First-principles data

Q: What does r²SCAN+rVV10 give for a substrate-free GeO2 film (tetragonal rutile, P42/mnm) with (110) orientation and 4 layers of cations (2×1 cell, with 2 HCl taken up on each face per 36 Å² cell) (remark: not checked against measurements)?
A: The average bond length in cation layer 1 from the surface (averaged over both surfaces) is 1.929 Å and the average bond length in cation layer 2 from the surface (averaged over both surfaces) is 1.887 Å.

Task: estimate the r²SCAN+rVV10//rev-vdW-DF2 result for atomic H adsorbed on Al-terminated RuAl(100) precovered with 9.3 Al per nm² (1.07 nm² cell) (remark: the same calculation in rev-vdW-DF2 missed its lab check on clean surfaces; the clean surface was searched harder than the layer).
Answer: adsorption energy penalty vs. the clean surface (positive = weaker binding) -0.08 eV